Simulation summary

Compound	Space group	System	Method	Remark	Result
Ti2PdIn	P4/mmm	-	r²SCAN	-	density of states N(E) averaged over approximately E_F ± 0.4 eV 1.109 states/eV per atom
Föppl-structure LiO	-	O-site As, 25% As	mBEEF	doubtful	net spin magnetisation per cell 0.069 Bohr magnetons; largest single-site spin moment (m_max) 0.030 Bohr magnetons
monoclinic Al2Ga4AsSb5	C2	-	MACE-MPA-0 (machine-learned potential)	-	heat of formation -0.2 eV/atom
Y6ScGaN8	R-3m	neutral Y interstitial, 48-atom cell	r²SCAN	doubtful: the result may have an error that comes from the set-up or the analysis	maximum displacement of a host atom from its unrelaxed position 2.159 angstrom
cubic ZnCoRhTi	F-43m	(110) face, 8.3 Å film	HISS	-	density of states N(E) averaged over approximately E_F ± 0.2 eV 0.318 states/eV per atom
BSe	-	neutral B vacancy in a sheet, 36-atom cell	r²SCAN	doubtful	E_vac − E_F 5.3 eV
tetragonal Al5Rh	I4/mcm	Rh-site Ag, 12.5% Ag	GGA-PBEsol	-	density of states N(E) averaged over approximately E_F ± 0.4 eV 0.334 states/eV per atom
orthorhombic NiVGe	Pnma	(110) face, 7.7 Å film	GGA-PBEsol	-	E_vac − E_F 4.4 eV
AlB2P2Sb	P3m1	-	r²SCAN	-	bulk modulus B 108 GPa
Hf2Ti2Al3	Cmmm	Na substituting for Hf, 1 in 8	r²SCAN	-	density of states N(E) averaged over approximately E_F ± 0.4 eV 0.642 states/eV per atom
AgAl	P63/m	(0001) surface, 9.4 Å film	r²SCAN	-	density of states N(E) averaged over approximately E_F ± 0.2 eV 0.290 states/eV per atom
MnS	I-4m2	Cl substituting for S, 1 in 16	GGA-PBEsol	-	length of lattice vector a 3.846 angstrom; cell parameter along the c axis 5.200 angstrom; average distance from the dopant site to its 4 nearest neighbors 2.510 angstrom; lattice volume change on a per-atom basis 0.145 %
monoclinic ordered Hg0.4Zn0.6Te	Cm	(010) face, 4.4 Å film	LDA	-	computed minimum direct band gap 1.976 eV
B2 TiRu	Pm-3m	Fe substituting for Ti, 1 in 16	GGA-PBEsol	-	density of states N(E) averaged over approximately E_F ± 0.4 eV 0.353 states/eV per atom; electron spin polarization in an energy window around E_F 1.71 %; net spin magnetisation per cell 4.311 Bohr magnetons; largest single-site spin moment (m_max) 3.158 Bohr magnetons
cubic MgRbBO3	P213	neutral vacant Rb site, 24-atom cell	r²SCAN	-	R at 589 nm 3.103 %; refractive index n (λ = 589 nm) 1.426; k at 589 nm 0.032; refractive index n (λ = 193 nm) 1.754; k at 193 nm 0.041
orthorhombic WZrMn2O8	Cmmm	(010) face, 10.5 Å film	SevenNet-0 (machine-learned potential)	not the ground state	surface energy per unit area 0.3 J/m²